With PBEsol on HSE06 geometries, we obtain for the calcium-vacancy pair (Ca_Hf–V_O) in baddeleyite-type hafnium dioxide (charge +1, spin 1/2, on the O site with 3 Hf at a mean 2.08 Å, about C1 symmetry, nucleus: Hf with 7 O at 2.04 to 2.23 Å, 2.23 Å from the atom with the most spin) (remark: this charge is never the stable one; the isotropic part lacks core polarization) an isotropic hyperfine coupling constant of ¹⁷⁷Hf of -14.3 MHz and an axial part (A∥ − A_iso)/2 of the ¹⁷⁷Hf hyperfine tensor of -0.36 MHz. With r2SCAN+rVV10, we obtain for Cl2/monolayer WSe2, freestanding (molecular adsorbate, areal density 0.66 nm⁻²) (remark: not checked against measurements) an Ead (negative values indicate attraction to the surface) of -0.29 eV. With rev-vdW-DF2, we obtain for atomic oxygen bound to Rh(211) in the presence of 1.7 preadsorbed acac ligands per nm² (1.78 nm² cell, acac: acetylacetonate) a d_min(O–Rh), adsorbate O to surface Rh of 1.88 Å. With r2SCAN+rVV10, we obtain for the removal of one surface atom as GeO(g) on Ge(111) surface with each top-layer Ge bonded to one Cl, after 21.7 O/nm² are adsorbed (in-plane supercell area: 1.25 nm2) (remark: not checked against measurements; a rebuilt layer, which a real surface needn't reach; an upper bound) a minimum removal energy over the sites sampled, any ligands coming from the surface of 7.49 eV. With LAK on r2SCAN geometries, we obtain for an O atom (bonded to 1 In, 1 Ga and 1 Zn at 1.81 to 2.10 Å) in amorphous 2:1:1 indium-gallium-zinc oxide (melt-quench model no. 8, without defects) (remark: such values missed their lab check; a learned potential made the glass) a ¹⁷O NMR quadrupolar coupling parameter C_Q of 4.80 MHz. With PBEsol on HSE06 geometries, we obtain for the copper-magnesium pair (Cu_Zn–Mg_Zn) in ZnO (zinc(II) oxide) (charge +1, spin 1, about C1 symmetry, nucleus: O with 1 Cu at 1.89 Å, 1 Mg at 1.97 Å and 2 Zn at 2.03 to 2.04 Å, 1.89 Å from the atom with the most spin) (remark: the sign means little, as η is near 1) a ¹⁷O quadrupolar coupling constant CQ of 3.08 MHz. Calculations on AlN (wurtzite), Si content 6.25% of cation sites, compensating cation vacancies 2.08% of cation sites ((0001)-oriented film at -3% biaxial strain, single Al44Si3N48 special quasirandom structure, lowest unconstrained polarization-switching path found for 48 formula units) with r2SCAN+rVV10 yield a transition-state cell volume normalised by the number of cation sites of 20.09 Å^3, a c/a ratio in the transition-state geometry of 1.715 and a theoretical bandgap (at the transition state) of 3.51 eV. Calculations on F on O's site in amorphous In-Ga-Zn oxide (In:Ga:Zn = 10:1:1) (at an O site originally bonded to In at 2.15 Å, In at 2.15 Å, In at 2.21 Å, In at 2.21 Å) with HISS (remark: a learned potential made the glass; not checked against measurements; one site in one model) yield a Fermi level, counted upwards from the conduction band minimum, at which the ion takes two electrons and parts into a neutral O vacancy and a distant ion (charge +1) of 0.49 eV. Calculations on the reaction Ru(tmm)(CO)3* → Ru(CH2C(CH)CH2)(CO)3* + H* on Al-terminated RuAl(100) precovered with 16.1 H per nm² (1.61 nm² cell, tmm: trimethylenemethane) with rev-vdW-DF2 (remark: this method missed its lab check on clean surfaces' barriers; any barrier to entering the layer is left out) yield an apparent activation barrier, referenced to the gas-phase reactant of -0.93 eV. With PBEsol ΔSCF on r2SCAN+rVV10 geometries, we obtain for a Cl atom (bonded to Al of the surface; accepting an H bond from O) of reacted HCl (split into Cl (on Al) and H (on O)) on clean α-Al2O3(1-102) (surface coverage 0.82 nm⁻²) (remark: not checked against measurements; other products may be lower) a Cl 2p3/2 core-level shift (CLS) from the line of Cl bound to H in gas-phase HCl of -3.71 eV. With harmonic transition-state theory on optB88-vdW//rev-vdW-DF2, we obtain for CH3OH(a) → CH3O(a) + H(a) on the Mo(110) surface with a preadsorbed iodine density of 6.2 atoms/nm² (periodic surface cell of 1.12 square nanometres) (remark: the same calculation in rev-vdW-DF2 missed its lab check on clean surfaces' barriers; any barrier to entering the layer is left out) a decadic logarithm of the reactive sticking coefficient at 300 °C in the absence of blocking by the layer of -1.1. Calculations on atomic Cl adsorbed on Si-terminated tetragonal WSi2(112) precovered with 4.8 CH3 per nm² (periodic surface cell of 1.24 square nanometres) with optB88-vdW//rev-vdW-DF2 (remark: the same calculation in rev-vdW-DF2 missed its lab check on clean surfaces) yield an adsorption energy, with more negative values meaning stronger binding of -2.89 eV and a change in E_ads with respect to the pristine surface (positive = less strongly bound) of 0.91 eV. With HSE06 + Boltzmann transport with a constant mean free path, we obtain for Nb7B4C4 in No. 71 (crystal structure from r²SCAN, cell edges a, b, c in order of increasing length) (remark: not checked against measurements) a transverse orbital magnetoresistance ratio averaged over three axes for field times mean free path of 100 T nm of 3.8 %, a transverse orbital magnetoresistance ratio averaged over three axes for field times mean free path of 1000 T nm of 92 %, a longitudinal Lorentz-force magnetoresistance Δρ/ρ0 (three-axis mean, B × mean free path = 100 T nm) of 2.0 % and a longitudinal Lorentz-force magnetoresistance Δρ/ρ0 (three-axis mean, B × mean free path = 1000 T nm) of 25 %. With HSE06 on r2SCAN geometries, we obtain for an O atom (bonded to 1 In, 1 Ga and 2 Zn; 3.70 Å from the defect) at an O vacancy with two H 3.6 and 3.9 Å away (charge +2; as one H on metal and a hydroxyl; the missing O was bonded to 1 In and 3 Zn; the metals nearest to the vacant site are Zn at 1.7 Å, Zn at 2.2 Å, Zn at 2.2 Å, In at 2.5 Å and Zn at 3.0 Å) in amorphous In-Ga-Zn oxide (In:Ga:Zn = 2:1:3) (remark: such values missed their lab check; a learned potential made the glass) a ¹⁷O NMR quadrupolar coupling parameter C_Q of -3.24 MHz. With binary-encounter-Bethe (BEB) theory on G0W0 levels//ωB97X-D3(BJ), we obtain for gaseous AsH2(NHMe) (name: (methylamino)arsine) (remark: not checked against measurements) an incident electron energy at maximum ionization cross section of 67 eV. With r2SCAN ΔSCF, we obtain for the lanthanum-yttrium pair (La_Hf–Y_Hf) in HfZrO4 (HZO) in No. 7 (polar orthorhombic phase, Hf and Zr in alternate (001) planes, charge 0, atom: Zr with 7 O at 2.04 to 2.51 Å, 3.7 Å from the defect) (remark: such values missed their lab check, which had only other elements) a Zr 3d core-level shift relative to the perfect crystal of 0.29 eV, an initial-state Zr 3d binding-energy shift with respect to the pristine crystal of 0.34 eV and a final-state contribution to the Zr 3d core-level shift relative to the perfect crystal of -0.05 eV.